- cubic Nb4 O13 Tl4 [F-43m], element: O, hole: whole: r²SCAN, with a whole hole cross-section σ at the first oxygen K-edge NEXAFS peak with a full 1s hole 0.917 Mb